First-principles data

Mn4MoTa in P63mc, ISPIN = 1 / r²SCAN / density: 11.01 g/cm³ / cohesive energy: 4.25 eV/atom / states at Fermi level: 1.391 per eV per atom
CaBaSi in Pnma / SCAN / density: 3.47 g/cm³
InNi3Co2 in P-3m1 / r²SCAN / density: 9.11 g/cm³ / energy above competing phases: 61 meV/atom / cohesive energy: 4.33 eV/atom / states at Fermi level: 0.72 per eV per atom
ZrFeCo4Al2 in I41/amd / r²SCAN / density: 7.21 g/cm³ / energy above competing phases: 55 meV/atom / cohesive energy: 4.94 eV/atom / states at Fermi level: 0.22 per eV per atom
Co4MgLa2 in Cmmm / r²SCAN / density: 6.26 g/cm³ / energy above competing phases: 226 meV/atom / cohesive energy: 3.90 eV/atom / states at Fermi level: 0.95 per eV per atom
Bi5Ni2ScY2 in P21/m / r²SCAN+rVV10 / density: 8.98 g/cm³ / energy above competing phases: 59 meV/atom / cohesive energy: 4.16 eV/atom / states at Fermi level: 0.15 per eV per atom
Sn2Nb2O5 in P21/c / r²SCAN+rVV10 / density: 5.89 g/cm³ / energy above competing phases: 90 meV/atom / cohesive energy: 6.05 eV/atom / states at Fermi level: 0.24 per eV per atom
IrRh2BiO6 in Cmmm / r²SCAN / density: 9.85 g/cm³ / cohesive energy: 4.69 eV/atom / states at Fermi level: 0.236 per eV per atom
Fe5CoP3 in Amm2 / r²SCAN / density: 7.31 g/cm³ / energy above competing phases: 13 meV/atom / cohesive energy: 4.59 eV/atom / states at Fermi level: 0.34 per eV per atom
Cu2Ni3W in Pmc21 / r²SCAN / density: 11.66 g/cm³ / energy above competing phases: 23 meV/atom / cohesive energy: 4.98 eV/atom / states at Fermi level: 0.58 per eV per atom
Ta2AgYTe6 in P-1 / r²SCAN+rVV10 / density: 7.69 g/cm³ / energy above competing phases: 53 meV/atom / cohesive energy: 4.56 eV/atom / states at Fermi level: 0.38 per eV per atom
Ni3MgO6 in Cmmm / r²SCAN / density: 5.40 g/cm³ / energy above competing phases: 42 meV/atom / cohesive energy: 4.63 eV/atom